Calculated properties

- chalcopyrite NaPN₂ (No. 122): PET-MAD-S 1.6 (machine-learned potential) E_f -0.84 eV per atom
- rock-salt potassium fluoride, (001) surface plane, 21.2 Å thick film: LDA computed minimum direct energy gap 5.497 eV [lab value: bulk KF (rock-salt, Fm-3m): band gap = 11.0 eV (approximate)]
- titanium dioxide-II, (001) surface plane, 4.9 Å thick film: GGA-PBEsol computed minimum direct energy gap 2.543 eV [lab value: bulk TiO2 (anatase, I41/amd): smallest direct gap = 3.5 eV]
- hexagonal sodium bismuthide (No. 194), (0001) surface plane, 9.6 Å thick film: HSEsol IP 3.15 eV
- Si2CN4 (Aea2), (100) surface, 11.1 Å film: HSE06@PBE computed minimum direct energy gap 5.160 eV
- Ti4GaAlC2 (P-6m2): GGA-PBEsol density of electronic states g(E) within roughly 0.4 eV on either side of the Fermi level 0.384 states/eV per atom
- zinc-blende GaN (F-43m): TASK computed VBM–CBM gap 2.65 eV [lab value: band gap = 3.3 eV (cubic)]
- tetragonal BaFe2As2 (I4/mmm), Co substituting for Fe, 10% Co: r²SCAN density of electronic states g(E) within roughly 0.4 eV on either side of the Fermi level 0.670 states/eV per atom
- CoNiPt₂ (No. 139): MACE-MPA-0 (machine-learned potential) S-wave velocity of the polycrystalline material 2.517 km/s, Debye temperature Θ_D from the average sound velocity 352.4 K
- Sc₂CN (No. 123), (110) surface plane, 4.6 Å thick film: GGA-PBEsol WF 4.17 eV
- HfZr₃Sn₄S₁₆ (No. 10): PET-MAD-S 1.6+D3(BJ) (machine-learned potential) G_VRH 27.32 GPa, Hill-averaged Young's modulus 68.06 GPa, maximum zone-centre phonon frequency ω_max of the modelled cell 340.8 cm-1, energy relative to the composition-weighted average of ZrSnS₄ and HfSnS₄ in their Imma forms -0.575 meV atom⁻¹, ν_VRH 0.246, polycrystalline longitudinal sound velocity 4.346 km/s
- Zn₆Se₃Te₂S (No. 1): Stillinger-Weber (force field) G_VRH 19.19 GPa, Hill-averaged Young's modulus 53.40 GPa, maximum zone-centre phonon frequency ω_max of the modelled cell 389.7 cm-1, energy relative to the composition-weighted average of Zn₂SeTe and Zn₂SeS in their P2 forms 8.339 meV atom⁻¹, ν_VRH 0.391, polycrystalline longitudinal sound velocity 4.411 km/s
- VTaO₄ (No. 119): AM05 highest spin magnetic moment among all atomic sites 1.756 μ_B
- hexagonal tantalum disilicide, (0001) surface plane, 8.8 Å thick film: GGA-PBE γ_surf 2.33 J m-2
- TiRu (No. 166): GGA-PBE density of electronic states g(E) within roughly 0.4 eV on either side of the Fermi level 0.284 states/eV per atom
- SrHfCO (No. 160), P_O center, 1-in-7 replacement: r²SCAN (remark: doubtful: it includes the strain energy of another functional's geometry) substitution energy 5.41 eV
- MnFePtCo (No. 99), (110) surface plane, 8.2 Å thick film: r²SCAN WF 4.76 eV
- InAlP2 (Cm): PET-OMat-S (machine-learned potential) mean atomic volume 23.5 Å³/atom
- Na₃BiO₄ (No. 13), Sn_Bi center, 1-in-4 replacement: r²SCAN+rVV10 (remark: doubtful: it includes the strain energy of another functional's geometry) substitution energy -0.94 eV
- HfTaNbN3 (Cm): GGA-PBE density of electronic states g(E) within roughly 0.4 eV on either side of the Fermi level 0.321 states/eV per atom
- Pd₂GeSi (No. 31): GGA-PBE density of electronic states g(E) within roughly 0.2 eV on either side of the Fermi level 0.251 states/eV per atom
- InGaSbAs (No. 160), (112̄0) surface plane, 4.3 Å thick film: SevenNet-0 (machine-learned potential) γ_surf 0.32 J m-2
- In₄AlAs₅ (No. 119), (100) surface plane, 6.4 Å thick film: GGA-PBEsol γ_surf 0.63 J m-2
- wurtzite cadmium sulfide (No. 186), (112̄0) surface plane, 10.5 Å thick film: GGA-PBE γ_surf 0.32 J m-2
- Ca₂Pd₃Ge (No. 166), Zr_Ca center, Zr doping level: 25%: r²SCAN length of lattice vector a 5.531 Å, unit-cell parameter c 12.40 Å, mean distance between the dopant and its 16 nearest neighbours 3.162 Å, relative change in volume per atom -2.648 %
- Ta₂CrSi₆ (No. 21), (001) surface plane, 6.5 Å thick film: GGA-PBE (remark: doubtful) WF 4.09 eV
- AlIn5As6 (Cm): GGA-PBEsol mean atomic volume 27.2 Å³/atom
- InSb₃Se₂Te₄ (No. 8), (010) surface plane, 8.4 Å thick film: GGA-PBE γ_surf 0.14 J m-2
- CoTe (cobalt(II) telluride) (No. 194): r²SCAN (remark: doubtful: the average over energy may be far from the value at the Fermi level itself, and can even change the other way) density of electronic states g(E) within roughly 0.4 eV on either side of the Fermi level 0.765 states/eV per atom
- rutile vanadium dioxide (No. 136), (100) surface plane, 6.8 Å thick film: GGA-PBE WF 5.68 eV [lab value: VO2 (P21/c): work function = 4.81 eV]
- ScSbSeTe₂, ultrathin sheet: PW91 computed VBM–CBM gap 0.83 eV
- SnGe3Si2N8 (R3m), Al substituting for Si (6-fold site), 1 in 4: PBEsol+D3(BJ) (remark: doubtful: the run may have ended in a false, metastable or unconverged electronic or spin state) total spin magnetic moment of the cell 0.000 μ_B, highest spin magnetic moment among all atomic sites 0.000 μ_B